Simulation summary

Within r2SCAN shifted to the HSE06 gap, chalcopyrite zinc germanium nitride is found to have a direct-transition absorption onset at α = 1 × 10⁴ cm⁻¹ of 3.09 eV, a computed E_onset − Eg of 0.08 eV, a direct-transition absorption onset at α = 10 × 10⁴ cm⁻¹ of 4.14 eV, an α_dir(589 nm) of 0.00 per μm and a theoretical maximum power conversion efficiency of a 0.5 μm thick solar cell from direct absorption of 3.7 %. Sr2Mn(OH)6 in P21/c was studied in r2SCAN+U shifted to the HSE06 gap, where its direct-transition absorption onset at α = 1 × 10⁴ cm⁻¹ equals 4.95 eV, its computed E_onset − Eg equals 1.11 eV, its direct-transition absorption onset at α = 10 × 10⁴ cm⁻¹ equals 6.48 eV, its α_dir(589 nm) equals 0.00 per μm and its theoretical maximum power conversion efficiency of a 0.5 μm thick solar cell from direct absorption equals 0.0 %.